Formula & Space group & System & Theory & Remark & Result \\
\hline
MnRu5Al4 & P4/mmm & - & PBEsol+DMFT & - & largest long-lived d-shell local moment in the paramagnetic state 2.796 μB; maximum instantaneous local moment of a d shell 3.153 μB \\
Ti2Nb2CN3 & No. 99 & - & PBEsol+DMFT & - & largest long-lived d-shell local moment in the paramagnetic state 0.120 μB; maximum instantaneous local moment of a d shell 1.636 μB; QP mass enhancement 1.145 \\
LaRu2Sb2 & No. 139 & (101) facet, 4.1 Å thick & PBEsol+DMFT & - & largest long-lived d-shell local moment in the paramagnetic state 0.298 μB; maximum instantaneous local moment of a d shell 1.571 μB; QP mass enhancement 1.220 \\
PbSe2 & I4/mcm & V substituting for Pb, 12.5% V & PBEsol+DMFT & - & largest long-lived d-shell local moment in the paramagnetic state 2.975 μB; maximum instantaneous local moment of a d shell 3.157 μB \\
Mn2GaGe & No. 107 & - & PBEsol+DMFT & - & largest long-lived d-shell local moment in the paramagnetic state 0.502 μB; maximum instantaneous local moment of a d shell 2.054 μB; QP mass enhancement 1.587 \\
SrPdF6 & No. 148 & neutral Va_F, 32 atoms/cell & PBEsol+DMFT & - & largest long-lived d-shell local moment in the paramagnetic state 0.924 μB; maximum instantaneous local moment of a d shell 1.184 μB \\
Mn3Co8Si5 & No. 221 & Ni_Mn, site fraction 1/6 & PBEsol+DMFT & - & largest long-lived d-shell local moment in the paramagnetic state 3.347 μB; maximum instantaneous local moment of a d shell 3.535 μB \\
MnCr2GeSe6 & No. 146 & - & PBEsol+DMFT & - & largest long-lived d-shell local moment in the paramagnetic state 4.022 μB; maximum instantaneous local moment of a d shell 4.126 μB \\
CrRh3 & No. 221 & - & PBEsol+DMFT & - & largest long-lived d-shell local moment in the paramagnetic state 1.670 μB; maximum instantaneous local moment of a d shell 2.637 μB; QP mass enhancement 2.447 \\
PtNiC6N6 & No. 225 & neutral Va_N, 28 atoms/cell & PBEsol+DMFT & - & largest long-lived d-shell local moment in the paramagnetic state 1.804 μB; maximum instantaneous local moment of a d shell 1.879 μB \\
BaCo2F6 & P-31m & Mn substituting for Co, 1 in 6 & PBEsol+DMFT & - & largest long-lived d-shell local moment in the paramagnetic state 4.912 μB; maximum instantaneous local moment of a d shell 4.921 μB \\
Heusler MnFe2Si & - & Sn_Fe, site fraction 1/16 & PBEsol+DMFT & - & largest long-lived d-shell local moment in the paramagnetic state 2.778 μB; maximum instantaneous local moment of a d shell 3.097 μB \\
NiSbO2 & No. 20 & - & PBEsol+DMFT & - & largest long-lived d-shell local moment in the paramagnetic state 0.905 μB; maximum instantaneous local moment of a d shell 1.054 μB \\
Ti2MnIr2CoAl2 & P-4m2 & Fe substituting for Mn, 1 in 4 & PBEsol+DMFT & - & largest long-lived d-shell local moment in the paramagnetic state 0.566 μB; maximum instantaneous local moment of a d shell 1.964 μB \\
Ni3V2O8 & Cmce & N substituting for O (site 2 of 3), 1 in 16 & PBEsol+DMFT & - & largest long-lived d-shell local moment in the paramagnetic state 1.826 μB; maximum instantaneous local moment of a d shell 1.878 μB \\
FeCo2Pt5Ni2 & P4/mmm & - & PBEsol+DMFT & - & largest long-lived d-shell local moment in the paramagnetic state 2.595 μB; maximum instantaneous local moment of a d shell 2.837 μB \\
BaTiO3 & C2221 & Br substituting for O (site 5 of 5), 1 in 18 & PBEsol+DMFT & doubtful: the result may have an error that comes from the set-up or the analysis & largest long-lived d-shell local moment in the paramagnetic state 0.096 μB; maximum instantaneous local moment of a d shell 1.153 μB \\
NbCo4Al & No. 216 & Cd_Al, site fraction 1/4 & PBEsol+DMFT & - & largest long-lived d-shell local moment in the paramagnetic state 0.326 μB; maximum instantaneous local moment of a d shell 1.759 μB \\
Cr4NiGaS8 & No. 216 & neutral S_Cr, 28 atoms/cell & PBEsol+DMFT & - & largest long-lived d-shell local moment in the paramagnetic state 2.998 μB; maximum instantaneous local moment of a d shell 3.248 μB \\
Co2B & No. 140 & Ta_Co, site fraction 1/16 & PBEsol+DMFT & - & largest long-lived d-shell local moment in the paramagnetic state 0.633 μB; maximum instantaneous local moment of a d shell 1.555 μB \\
TiIrCoSi & No. 216 & - & PBEsol+DMFT & not the ground state & largest long-lived d-shell local moment in the paramagnetic state 1.344 μB; maximum instantaneous local moment of a d shell 1.685 μB \\
CrNiGe & No. 63 & - & PBEsol+DMFT & - & largest long-lived d-shell local moment in the paramagnetic state 2.446 μB; maximum instantaneous local moment of a d shell 2.997 μB \\
Fe2IrAl3 & P4/mmm & (110) surface, 8.2 Å film & PBEsol+DMFT & - & largest long-lived d-shell local moment in the paramagnetic state 1.708 μB; maximum instantaneous local moment of a d shell 2.210 μB; QP mass enhancement 2.879 \\
ScMnSi & - & thin film exposing the (100) face, thickness ≈ 8 Å, indices referred to the ordered cell, Cr substituted for the outermost Mn & PBEsol+DMFT & - & largest long-lived d-shell local moment in the paramagnetic state 3.384 μB; maximum instantaneous local moment of a d shell 3.647 μB \\
Fe15Co & No. 221 & neutral He_i, 32 atoms/cell & PBEsol+DMFT & - & largest long-lived d-shell local moment in the paramagnetic state 2.093 μB; maximum instantaneous local moment of a d shell 2.501 μB \\
CoTeS2 & No. 166 & - & PBEsol+DMFT & - & largest long-lived d-shell local moment in the paramagnetic state 0.122 μB; maximum instantaneous local moment of a d shell 1.308 μB \\
ZnNi2Se4 & No. 141 & Al_Zn, site fraction 1/4 & PBEsol+DMFT & - & largest long-lived d-shell local moment in the paramagnetic state 0.301 μB; maximum instantaneous local moment of a d shell 1.127 μB \\
Hf2Nb2S7Te & No. 8 & As_S (site 2 of 7), site fraction 1/14 & PBEsol+DMFT & - & largest long-lived d-shell local moment in the paramagnetic state 0.285 μB; maximum instantaneous local moment of a d shell 1.700 μB \\
Y3Bi2S & No. 164 & Fe_Bi, site fraction 1/8 & PBEsol+DMFT & - & largest long-lived d-shell local moment in the paramagnetic state 0.407 μB; maximum instantaneous local moment of a d shell 1.776 μB \\
Ta3NiS6 & No. 182 & Mn_Ni, site fraction 1/4 & PBEsol+DMFT & doubtful: the result may owe much to the strain of another method's geometry & largest long-lived d-shell local moment in the paramagnetic state 1.623 μB; maximum instantaneous local moment of a d shell 2.294 μB \\
RhCo & No. 141 & (100) facet, 5.4 Å thick & PBEsol+DMFT & - & largest long-lived d-shell local moment in the paramagnetic state 1.363 μB; maximum instantaneous local moment of a d shell 1.837 μB; QP mass enhancement 2.853 \\
NiSe & No. 176 & (0001) facet, 3.7 Å thick & PBEsol+DMFT & - & largest long-lived d-shell local moment in the paramagnetic state 0.134 μB; maximum instantaneous local moment of a d shell 1.070 μB \\